DFT results

gallium antimonide, Ti_{Ga} by r2SCAN+rVV10 with HSE06 band edges (remark: an unsure finite-size correction; this method missed its lab check on levels) → zero phonon line (hole capture at charge -1) 0.60 eV
ScAl7N8 (space group Cm), H on N's site, an ordered alloy, on the 4b site with 3 Al + 1 Sc neighbours at a mean 1.91 Å by r2SCAN with HSE06 band edges → zero phonon line (hole capture at charge +1) 2.87 eV, relaxation energy (hole capture at charge +1) 1.19 eV, mean phonon energy (hole capture at charge +1) 70 meV, lower bound on the Huang Rhys factor (hole capture at charge +1) 17.1, classical barrier to nonradiative capture (hole capture at charge +1) 0.59 eV, emission width at 300 K (hole capture at charge +1) 0.73 eV
ferroelectric orthorhombic zirconia, Cu_{i} by DD-RSH-CAM (remark: a lower state may be missing; the carriers may be the host's own; this method missed its lab check on levels) → zero phonon line (hole capture at charge +1) 3.60 eV, relaxation energy (hole capture at charge +1) 1.45 eV, mean phonon energy (hole capture at charge +1) 65 meV, lower bound on the Huang Rhys factor (hole capture at charge +1) 22.4, classical barrier to nonradiative capture (hole capture at charge +1) 0.79 eV, emission peak if radiative (hole capture at charge +1) 2.14 eV
zinc-blende Ge0.5Si0.5 (space group F-43m, #216), Cr_{Si} by r2SCAN with HSE06 band edges (remark: this method missed its lab check on levels) → zero phonon line (hole capture at charge -1) 0.77 eV